Calculated properties

BiSb3S2Se4 in Pm, #6 by HSE06+D3(BJ) (remark: doubtful: it includes the strain energy of another functional's geometry) => mixing energy relative to Sb2SSe2 and Bi2SSe2 in the R3m structure 0.503 meV/atom